Computed values

Cu(111) with one in four surface atoms substituted by Au was studied in DFT-PBEsol (remark: the added element's arrangement is assumed), where its E_vac − E_F equals 5.06 eV.
Experimentally, Ru (hcp, P63/mmc) has a work function of 4.52 eV (photoelectric). The (30-31) surface of Ru [P63/mmc] (unreconstructed, terrace ending in a close pair of planes, vicinal to (10-10), second lowest-energy edge termination in PBEsol, whose least coordinated atom is Ru with 6 neighbours) was studied in DFT-PBEsol (remark: not checked against measurements), where its E_vac − E_F equals 4.57 eV.